Simulation summary

We ran r²SCAN on NdMn2Si2(001) surface (I4/mmm) (outermost layer a half-occupied layer of Nd, subsurface Si) and found that its surface energy per unit area is 1.60 J/m^2.